Computed values

1. layered hexagonal (held flat) Zn0.67Mg0.33O with Se on 4.17% of the anion sites, stress-free, one quasi-random Zn32Mg16O46Se2 cell: r²SCAN+rVV10 ECN of Se 4.9, mean bond distance of Se to its bonded neighbours 2.361 Å
2. a free-standing (101) film of 6 cation layers cut from anatase (I41/amd) TiO2, 2×1 cell, bare, doped with 1 Zr for Ti per 39 Å² cell, dopants in the outermost cation layer: r²SCAN on r²SCAN+rVV10 geometries (remark: not checked against measurements) solution energy (taking up monoclinic ZrO2 and giving off rutile TiO2) 0.505 eV per Zr, change in vacuum-level discontinuity on dopant incorporation (surface near the dopants minus remote surface) 0.15 eV
3. gas-phase ligand exchange WH2Cp2 + SiH2I2 → WHCp2I + SiH3I: transition-state theory with Eckart tunneling on PBE0-D3(BJ)//ωB97X-D3(BJ) (remark: not checked against measurements; part of the path wasn't followed, so the barrier may be higher) base-10 logarithm of the limiting high-pressure rate constant k∞ in cm³ molecule⁻¹ s⁻¹ at 100 °C -28.6, base-10 logarithm of the limiting high-pressure rate constant k∞ in cm³ molecule⁻¹ s⁻¹ at 200 °C -25.7, base-10 logarithm of the limiting high-pressure rate constant k∞ in cm³ molecule⁻¹ s⁻¹ at 300 °C -23.9, base-10 logarithm of the limiting high-pressure rate constant k∞ in cm³ molecule⁻¹ s⁻¹ at 400 °C -22.5
4. intermediate (IM) on the aqueous-phase pathway for Sn–O bond breaking by H3PO4 in the Sn(OH)3-OSn(OH)3 cluster model of SnO2, 4 further explicit waters, etchant at 1 mol/L, a path on which the metal first binds the new group; at this point: with the bond whole and a new group other than water on the metal: ωB97M-V/SMD//B3LYP-D4 Wiberg bond index of the Sn–O bond to the leaving group 0.39, IAO atomic charge at the Sn centre 1.96 e, IAO charge on the leaving O -0.84 e
5. the aqueous conversion of [Ce(P2O7)(H2O)6]⁻ (square antiprismatic, doublet, ligand bound by 2 phosphoryl O) to [Ce(P2O7)(H2O)5]⁻ (dodecahedral, doublet, ligand bound by 3 phosphoryl O), balanced by liquid water; ligand, in any protonation state: pyrophosphate: LC-ωPBE-D3(BJ)/SMD//B3LYP-D4 with no outer waters (remark: not checked against measurements) standard Gibbs free energy change at 25 °C 9.4 kJ mol⁻¹
6. polar orthorhombic HfO2 (Pca2_1, No. 29), tantalum–hydrogen defect pair (Ta_Hf–H_i), charge -3, spin 1/2, about C1 symmetry, nucleus: O with 3 Hf at 2.03 to 2.13 Å, 3.26 Å from the atom with the most spin: DFT-HSE06 (remark: the electron may be partly the host's own) isotropic hyperfine parameter a for ¹⁷O -10.4 MHz, ¹⁷O dipolar hyperfine coupling T (A∥ = a_iso + 2T) -2.05 MHz, ¹⁷O NQCC 1.99 MHz, asymmetry of the EFG tensor 0.51, site spin magnetisation (Voronoi-cell integration) 0.021 electrons, Ns↑ − Ns↓ in the atom's PAW sphere 0.001 electrons
7. Ge dangling bond (backed by two Ge and one Si) with added F near the interface of SiO2 on relaxed Si0.25Ge0.75(001), 0.5 Å from interface 2 on the Si0.25Ge0.75 side: DFT-HSE06 (remark: one site in one model) net spin moment, q = 0 0.00 μB, closest-neighbor bond length of the F atom, to Ge, charge state 0 1.751 Å, net atomic charge on the F atom from IAO population analysis, charge state 0 -0.53 e
8. RuSi (Pm-3m, No. 221), vacancy-assisted lithium migration, occupying the Ru lattice site, associated with a missing Ru atom: PBEsol on r²SCAN geometries (remark: not checked against measurements) solute–vacancy binding energy (positive = attractive) 0.11 eV